First-principles data

Formula	Space group	Functional	Magnetic moment [μB per atom]
bismuth rhodium sulfide BiRh$_{3}$S$_{6}$	P2$_{1}$2$_{1}$2$_{1}$, #19	r2SCAN+rVV10	0.00
barium vanadium fluoride BaVF$_{4}$	Cmc2$_{1}$, #36	r2SCAN+U	0.00
manganese cobalt germanide Mn$_{3}$Co$_{4}$Ge	I4/mmm, #139	r²SCAN	1.63
strontium indium aluminum oxide SrInAlO$_{4}$	R$\bar{3}$, #148	r²SCAN	0.00